Computed values

Q: What does hybrid DFT (HSE06) give for PbBaSiS4 in P21/m?
A: The calculated bandgap is 3.38 eV.

Q: What does DFT (r2SCAN) give for Zn2Mg15Ba2 in R-3m?
A: The modulus of rigidity is 21.2 GPa, the E-modulus is 52.4 GPa, the Poisson's ratio is 0.24, the crystal density is 2.64 g/cm^3, the bulk modulus under hydrostatic loading is 33.2 GPa and the AU is 0.18.

Task: estimate the r2SCAN+rVV10 result for BaCaTe2 in C2/m.
Answer: electric field gradient (EFG) Vzz at barium nuclei -1.62 ×10²¹ V/m², asymmetry parameter of the electric field gradient at Ba 0.32, Ba quadrupolar coupling constant CQ (absolute value) 9.27 MHz, Ba NQR frequency ν_NQR (highest line) 4.71 MHz, electric field gradient (EFG) Vzz at calcium nuclei 0.35 ×10²¹ V/m² and asymmetry parameter of the electric field gradient at Ca 0.79

Task: estimate the DFT (r2SCAN) result for Hf3Si in Pm-3n.
Answer: free-carrier plasma energy without interband screening 4.33 eV, first (lowest) plasmon energy 17.03 eV, LSPR quality factor −ε′/ε″ (λ = 633 nm) 0.15, solar absorptance of an opaque sample 38 %, T_lum (film thickness 10 nm) 23 % and interband ε2 averaged over 800–2500 nm 45

Task: estimate the r2SCAN+U result for CoV3(PO4)6 in P1.
Answer: nearest-neighbour P–O distance 1.49 Å, nearest-neighbour V–O distance 1.80 Å and nearest-neighbour Co–O distance 1.91 Å

Q: What does DFT (r2SCAN) give for Zn2Rb2Cs4O5 in Cm?
A: The electron effective mass is 0.42 m₀.

Q: What does DFT (r2SCAN) give for Ca3Ga2Ge3O12 in Ia-3d?
A: The 4s orbital population per Ga atom (occupied states) is 0.5, the band center ε_4s − E_VBM of occupied Ga states is -5.75 eV, the 4p orbital population per Ga atom (occupied states) is 0.8, the band center ε_4p − E_VBM of occupied Ga states is -3.56 eV, the 4s orbital population per Ge atom (occupied states) is 0.6 and the band center ε_4s − E_VBM of occupied Ge states is -6.63 eV.

Task: estimate the DFT (r2SCAN) result for Ag3Pt in Pm-3m.
Answer: mean atomic volume 16.6 Å³ per atom

Q: What does r2SCAN+U shifted to the HSE06 gap give for MoNdBa2O6 in C2/m?
A: The refractive index nc at 589 nm is 2.26, the refractive index for 589 nm light polarised parallel to the b-axis is 2.27 and the RI (589 nm, ⊥ bc plane) is 2.31.

Q: What does DFT (r2SCAN) give for NiPrP in P63/mmc?
A: The K0 is 119 GPa.

Q: What does DFT (r2SCAN) give for SrLa2SnO6 in R-3?
A: The Pugh's ratio B/G is 2.00, the vl is 5.16 km s⁻¹, the transverse sound velocity is 2.83 km s⁻¹, the mean sound speed is 3.15 km s⁻¹, the Debye temperature is 375 K and the κph,min is 0.96 W/mK.

Q: What does DFT (r2SCAN) give for Pt2BaS4 in P21/m?
A: The electron effective mass is 0.99 m₀.

Task: estimate the DFT (r2SCAN) result for CoSr3N3 in P63/m.
Answer: VB1–VB2 splitting in the spin channel of the VBM 0.01 eV

Task: estimate the DFT (r2SCAN) result for Bi3YBa4O12 in Im-3m.
Answer: heat of formation -2.29 eV atom⁻¹

Task: estimate the hybrid DFT (HSE06) result for Ba6SeS3Br2 in C2/m.
Answer: calculated bandgap 0.00 eV

Task: estimate the DFT (r2SCAN) result for Au2Y7Se2 in Imm2.
Answer: D(EF) with spin-orbit interaction 0.58 per eV per atom